Computed values

[DFT-PBE] layered LiNiO2 (No. 166): lattice constant a = 2.896 Å, lattice constant c = 14.20 Å, density = 4.715 g/cm³, mean distance to the nearest neighbour = 2.012 Å, shortest distance from O to its first shell of neighbours = 1.973 Å, longest distance from O to its first shell of neighbours = 2.130 Å [lab value: a = 2.886, c = 14.214 Å (α-NaFeO2 type), density = 4.81 g/cm³ (rhombohedral CsCl2I type)]
[DFT-PBEsol] TaNbP2 (No. 7): lattice constant a = 4.688 Å, lattice constant b = 4.688 Å, lattice constant c = 6.110 Å, density = 8.993 g/cm³, mean distance to the nearest neighbour = 2.513 Å, β of the conventional cell = 112.6 °